DFT results

Crystal  Case  Functional  Remark  Result
Mo(110) (clean surface)  N atom (bonded to 2 C and Si, and to Mo of the surface) of intact adsorbed SiH3(NMe2), θ = 0.89 nm⁻²  r2SCAN+rVV10  at best metastable, as a reacted form is lower  N-C bond distance 1.47 Å; N-Si bond distance 1.84 Å; N–Mo bond length to the surface 2.30 Å; z − z(top heavy atom of the adsorbate-free surface) 2.4 Å
H-terminated Si0.5Ge0.5(100)-(2×1) (one H per dimer atom)  N atom (in C6H18AlN3; bonded to 2 C and Al; one of 2 alike) of reacted Al(NMe2)3 (inserted into a surface Ge-Si bond), θ = 0.82 nm⁻²  r2SCAN+rVV10  one random arrangement of the alloy; other products may be lower  N-C bond distance 1.44 Å; N-Al bond distance 1.81 Å; z − z(top heavy atom of the adsorbate-free surface) 3.6 Å